Calculated properties

DFT (r2SCAN) gives Ni at a substitutional site in Cu (remark: the same calculation in PBEsol missed its lab check) a one third of the trace of the isotropic elastic dipole tensor, Tr(P)/3 (positive if the defect expands the lattice) of -1.3 eV.
DFT (r2SCAN) gives Al at a substitutional site in Si (lowest-energy configuration for each charge state) a triply degenerate eigenvalue of the elastic dipole tensor (q = -1, E$_F$ = E$_v$, > 0 for dilatation of the crystal) of 3.2 eV.
DFT (PBEsol) gives Ta at a substitutional site in Ag (remark: this method missed its lab check) a one third of the trace of the isotropic elastic dipole tensor, Tr(P)/3 (positive if the defect expands the lattice) of 0.7 eV.
RPBE gives interstitial H in rock-salt TiN (Fm-3m) (in the lowest form on its migration path) (remark: a rival form or path lies close; not checked against measurements) a one third of the trace of the isotropic elastic dipole tensor, Tr(P)/3 (positive if the defect expands the lattice) of 4.9 eV.
RPBE gives Ag at a substitutional site in Au (remark: the same calculation in PBEsol missed its lab check) a one third of the trace of the isotropic elastic dipole tensor, Tr(P)/3 (positive if the defect expands the lattice) of 0.0 eV.
RPBE predicts that Zr substituting for Ti in rocksalt TiC (remark: not checked against measurements) has a one third of the trace of the isotropic elastic dipole tensor, Tr(P)/3 (positive if the defect expands the lattice) of 9.4 eV.
DFT (PBEsol) gives Zr on Rh's site in Rh (Fm-3m) (remark: this method missed its lab check) a one third of the trace of the isotropic elastic dipole tensor, Tr(P)/3 (positive if the defect expands the lattice) of 11.0 eV.
DFT (PBEsol) predicts that Y substituting for Al in B2 RuAl (remark: not checked against measurements) has a one third of the trace of the isotropic elastic dipole tensor, Tr(P)/3 (positive if the defect expands the lattice) of 15.6 eV.